Calculated properties

1. monoclinic ordered Hf0.5Zr0.5Ga in Cc, Pb atom occupying a Ga lattice site (next to 2 Ga, 3 Hf and 4 Zr), site fraction 1/16: HSE06 (remark: doubtful: it includes the strain energy of another functional's geometry) ΔE_sub 1.34 eV
2. monoclinic ordered AlP0.8As0.2 in Cm: HSE06 calculated largest gap near EF 2.163 eV, calculated HOMO-LUMO gap 2.163 eV
3. hexagonal GaSe in P-6m2, Sn atom occupying a Se lattice site (site 1 of 2), site fraction 1/16: SevenNet-l3i5+D3(BJ) (machine-learned potential) ΔE_sub 1.85 eV
4. rhombohedral Au12InSi in R-3: HSE06 (remark: doubtful: it includes the strain energy of another functional's geometry) enthalpy of mixing ΔH_mix from the R-3 end members Au6Si and Au6In -20.96 meV atom⁻¹
5. Mn4Co8GaSi3 in R-3m, neutral Co vacancy (site 3 of 4), 48-atom cell, from the pure elements: MACE-MPA-0 (machine-learned potential) E_form 0.78 eV
6. tetragonal Ca2KRbSb2 in P4mm: vdW-DF2 reciprocal of the direction-averaged inverse hole effective mass 2.655 m0
7. rhombohedral Ga4PdRh2Y in R-3m, neutral Ga on the Pd site, 32-atom supercell, referenced to the pure elements: r²SCAN+D3(BJ) E_form 2.08 eV
8. orthorhombic GeSeTe3Zr in Cmc21, two-dimensional crystal, 1 monolayer: rVV10 formation energy from the elements -0.47 eV/atom
9. tetragonal CoGa5Y in P4/mmm, Ni atom occupying a Co lattice site, site fraction 1/4: r2SCAN density of states within about 0.4 eV of the Fermi energy 0.330 states/eV per atom
10. orthorhombic Ga2Os in Fddd: PBEsol formation energy from the elements -0.20 eV/atom
11. tetragonal AuHf2Rh2 in P4/mbm: HSE06 calculated band gap 0.00 eV
12. trigonal SeTe7TiZr3 in P3m1, Bi atom occupying a Te lattice site (site 6 of 7), site fraction 1/21: HSE06+D3(BJ) density of states within about 0.4 eV of the Fermi energy 0.289 states/eV per atom
13. Sr2Cu in I4/mcm, (101) surface, 7.7 Å film: r2SCAN specific surface energy 0.43 J/m2
14. GeSc, (001)-cut slab, roughly 10 angstroms thick: LDA density of states within about 0.2 eV of the Fermi energy 0.772 states/eV per atom
15. monoclinic AsIn4P2Sb in Cm, Ge atom occupying a P lattice site (site 3 of 4), site fraction 1/8: vdW-DF2 (remark: doubtful: it includes the strain energy of another functional's geometry) ΔE_sub 0.93 eV
16. tetragonal Cu3Ni4Zn in I4/mmm, (100) surface plane, 5.9 Å thick: PBEsol calculated band gap 0.00 eV
17. Hf3Cr2N5 in I4/mmm, (001) surface, 10.9 Å film: r2SCAN net magnetization 0.62 μB per atom
18. CrCo2Ge in Fm-3m: PBEsol net magnetization 1.00 μB per atom
19. monoclinic As2Nb in C2/m, Bi atom occupying an As lattice site (8-fold site), site fraction 1/24: r2SCAN ΔE_sub 1.59 eV
20. tetragonal MgTi2Zr3 in P4/mmm, (110) surface plane, 6.4 Å thick: HSE06 calculated band gap 0.00 eV
21. tetragonal Ge2O8ScTa in I-4m2: DD-PBE0 calculated largest gap near EF 6.168 eV, calculated HOMO-LUMO gap 6.168 eV
22. monoclinic Mg3N8Si3Y2 in Pm, Al atom occupying a Si lattice site (site 2 of 2), site fraction 1/6: HSE06 ΔE_sub 1.75 eV
23. thortveitite (O7Sc2Si2): PBEsol+SOC calculated largest gap near EF 4.314 eV, calculated HOMO-LUMO gap 4.314 eV
24. monoclinic ordered Ge1.5Si2.5C3 in Cm, neutral Si on the Ge site (next to 2 C), periodic cell with 42 atoms: TASK density of states within about 0.4 eV of the Fermi energy 0.106 states/eV per atom